orthorhombic La₃IrSi₂ in Pnma by DFT-r2SCAN => G-modulus 28 GPa, Young's modulus of elasticity 72 GPa
trigonal FeGa₃₅N₃₆ in P3m1 by DFT-HSE06 => calculated electronic band gap 3.16 eV
orthorhombic ZnIn₂SnO₆ in Ibca by an optimally tuned hybrid (PBE-based, with a spin-orbit correction) => calculated smallest vertical gap minus fundamental gap at the optimally tuned hybrid level 0.00 eV
monoclinic InAl₂P₃ in Cc, N interstitial by the study of a defect (r²SCAN, against HSE06's band edges) => defect formation energy for a midgap Fermi level, minimized over the allowed atomic chemical potentials 3.07 eV, ΔEf of the interstitial (EF at mid-gap, μ of the pure element) 1.30 eV